Computed values

compound  symmetry  theory  magnetization M [μB per atom]
ScZr3N  Pmn21  DFT (r2SCAN)  0.00
Cd12Zn3SnSe16  I-43m  r²SCAN+rVV10  0.00